Simulation summary

r2SCAN+rVV10 predicts that NiPt3Te8 (space group C2/m) has a Ni–Te nearest-neighbor distance of 2.62 Å and a Pt–Te nearest-neighbor distance of 2.68 Å.
r2SCAN gives Nb4ZnC3 (space group P63/mmc) a Nb–C nearest-neighbor distance of 2.16 Å and a Nb–Zn nearest-neighbor distance of 2.85 Å.
r2SCAN predicts that Ti3Cr2Ga6 (space group Pmmn) has a Cr–Ga nearest-neighbor distance of 2.54 Å, a nearest-neighbour Ga–Ga distance of 2.54 Å and a Ti–Ga nearest-neighbor distance of 2.60 Å.
r2SCAN gives Hg (space group P6/mmm) a nearest-neighbour Hg–Hg distance of 3.14 Å.
r2SCAN+rVV10 predicts that Tl5NpS5 (space group P-1) has a Np–S nearest-neighbor distance of 2.51 Å and a Tl–S nearest-neighbor distance of 2.93 Å.
r2SCAN+U+rVV10 gives KCuFeCl5 (space group C2/c) a Fe–Cl nearest-neighbor distance of 2.27 Å, a Cu–Cl nearest-neighbor distance of 2.28 Å and a K–Cl nearest-neighbor distance of 3.12 Å.
r2SCAN+U predicts that K2NpSnBr8 (space group P2/m) has a Np–Br nearest-neighbor distance of 2.76 Å, a Sn–Br nearest-neighbor distance of 2.85 Å and a K–Br nearest-neighbor distance of 3.15 Å.
r2SCAN predicts that SrMgZnAl2 (space group Imm2) has a Zn–Al nearest-neighbor distance of 2.56 Å, a Mg–Zn nearest-neighbor distance of 2.70 Å and a Sr–Zn nearest-neighbor distance of 3.39 Å.